Computed values

When CaPd₄Zn₈ [I4/mmm] is calculated with r2SCAN meta-GGA, the occupation n_4d per Pd atom is 9.6, the barycentre of the filled part of the Pd 4d band referenced to the Fermi energy is -3.47 eV, the occupation n_3d per Zn atom is 10 and the barycentre of the filled part of the Zn 3d band referenced to the Fermi energy is -7.52 eV.
When Rb₂KErCl₆ [P2₁/c] is calculated with HSE06 hybrid DFT (remark: 4f levels left out), the computed smallest direct band-gap energy E_g,dir is 6.98 eV.
We ran r2SCAN+U on Ba2V2F11 [P32] and found that its net magnetization is 0.20 μB per atom.
When Mg3WO6 [P21/c] is calculated with r2SCAN meta-GGA, the occupation n_5d per W atom is 3.0, the band center ε_5d − E_VBM of occupied W states is -4.28 eV, the occupation n_2p per O atom is 5.2 and the band center ε_2p − E_VBM of occupied O states is -2.10 eV.
We ran r2SCAN+U on RbMn₂Ti₂O₇ [Imm2] and found that its average Rb Bader charge is 0.86 e, its average Mn Bader charge is 1.65 e, its average Ti Bader charge is 2.31 e and its average O Bader charge is -1.25 e.
We ran r2SCAN+rVV10 on CaLa2YTe4 [P2/m] and found that its Y–Te nearest-neighbor distance is 3.09 Å, its Ca–Te nearest-neighbor distance is 3.11 Å and its La–Te nearest-neighbor distance is 3.23 Å.
We ran r2SCAN+rVV10 on SrCaNiSi [R3m] and found that its electronic density of states at the Fermi level N(E_F) is 0.76 per eV per atom.
When BaTa₂O₆ [P4/mmm] is calculated with HSE06 hybrid DFT, the computed smallest direct band-gap energy E_g,dir is 4.01 eV, the computed electronic band gap E_g with SOC included is 3.61 eV and the computed minimum direct band gap with spin-orbit coupling is 3.87 eV. In experiments on BaTa2O6 (orthorhombic), the band gap is 4.1 eV. In experiments on BaTa2O6 (tetragonal, P4/mbm), the band gap is 3.8 eV.